Crystal  Symmetry  Functional  Result
Li3TeS3Br  R3m  r²SCAN  nearest neighbours (Te–S) 2.37 Å; nearest neighbours (Li–Br) 2.43 Å
FrVO(PO4)  P212121  r²SCAN+U  sizes of spin moments (with spin-orbit coupling, V) 0.71 μB; net spin moment (with spin-orbit coupling) 1.00 μB per formula unit